- Al2LiRh (110) [Fm-3m], 6.4 Å film: DFT-PBE density of states within about 0.2 eV of the Fermi level 0.468 states/eV per atom